First-principles data

[r²SCAN] Σ43 (761)[-111] symmetric tilt grain boundary in bcc Ta (remark: may depend on the cell's size): d_min(Ta-Ta) = 2.61 Å